Crystal, Space group, Method, Result
CsCu2Br2Cl, Cmcm, r²SCAN+rVV10, hole effective mass along the a axis 4.1 mₑ; hole effective mass along b 5.0 mₑ; m_h* along c 6.4 mₑ
La₆Ge₃Se₁₄, P3, r²SCAN+rVV10, electron DOS effective mass 2.3 mₑ; 300 K effective density of conduction-band states N_C 8.6e+19 per cm³; energy separation between the two lowest conduction bands 0.15 eV; hole eff. mass 2.0 mₑ; density of states effective mass of holes 3.0 mₑ; effective density of states in the valence band at 300 K 1.3e+20 per cm³
Ba₂Mg₂Zn₁₅, R3̄m, r²SCAN, EFG tensor eigenvalue V_zz for Ba 2.11 ×10²¹ V/m²; asymmetry parameter η of the Ba EFG tensor 0.00; Ba quadrupolar coupling constant C_Q (absolute value) 12.0 MHz; Ba NQR frequency ν_NQR (highest line) 6.01 MHz; EFG tensor eigenvalue V_zz for Mg 0.43 ×10²¹ V/m²; asymmetry parameter η of the Mg EFG tensor 0.00
MgAl₂Te₄, I4̄, r²SCAN+rVV10, mean Bader basin volume V_Bader of Mg 7.7 Å³; mean Bader basin volume V_Bader of Al 8.5 Å³; mean Bader basin volume V_Bader of Te 50.2 Å³